Simulation summary

formula & symmetry & system & functional & remark & result \\
\hline
rhombohedral Mg2NbO6Sc & R3 & - & r2SCAN meta-GGA & - & cell volume per atom 11.0 Å³ per atom \\
tetragonal CCa3NPm3SbTl & P4mm & - & r2SCAN meta-GGA & - & formation energy from the elements -0.86 eV atom⁻¹ \\
monoclinic BiO4W & P2_1 & - & r2SCAN+U & - & shear modulus of elasticity 65 GPa; Young's modulus 167 GPa \\
tetragonal GeMn2Te4 & P-4m2 & - & r2SCAN+rVV10 & - & total magnetic moment per atom 0.00 μB/atom \\
trigonal AuP5Sb4 & P-3m1 & - & r2SCAN+rVV10 & - & ρ 6.71 g/cm3; ΔE vs. competing phases 256 meV atom⁻¹; atomization energy per atom 3.05 eV atom⁻¹; total density of states (TDOS) at EF 0.36 per eV per atom \\
tetragonal Ga3LaO6 & I4_1/acd & - & r2SCAN meta-GGA & - & ρ 6.05 g/cm3; ΔE vs. competing phases 109 meV atom⁻¹; atomization energy per atom 5.37 eV atom⁻¹ \\
orthorhombic Ru2S5Sr & Pca2_1 & - & r2SCAN meta-GGA & - & cell volume per atom 18.3 Å³ per atom \\
α-KNO3 & - & (011)-oriented surface & r2SCAN+rVV10 & - & IP 6.13 eV \\
orthorhombic O4Pt3 & Cmmm & - & r2SCAN meta-GGA & - & total magnetic moment per atom 0.09 μB/atom \\
orthorhombic CrN3Sm2 & Immm & - & HSE06 hybrid DFT & 4f levels left out & calculated bandgap energy 0.00 eV \\
tetragonal Au2GeMgS4 & P-42c & - & r2SCAN meta-GGA & - & ρ 4.35 g/cm3; atomization energy per atom 3.58 eV atom⁻¹ \\
cubic H6K2MnV & Fm-3m & - & r2SCAN meta-GGA & - & formation energy from the elements -0.23 eV atom⁻¹ \\
tetragonal Mo5Si2 & I4/mmm & - & r2SCAN meta-GGA & - & calculated bandgap energy 0.00 eV \\
triclinic Co2F2MgO10Si4 & P1 & - & r2SCAN+U+rVV10 & the magnetic order is undecided & maximum local magnetic moment 2.63 μB; μ_0M_s 0.31 T; energy of the lowest non-ferromagnetic order relative to the ferromagnetic state 0.0 meV per magnetic atom \\
orthorhombic Mo2O6Si & Pnma & - & r2SCAN meta-GGA & - & cell volume per atom 11.2 Å³ per atom \\
monoclinic Al2KO6Sb & Cm & - & r2SCAN+rVV10 & - & total magnetic moment per atom 0.00 μB/atom \\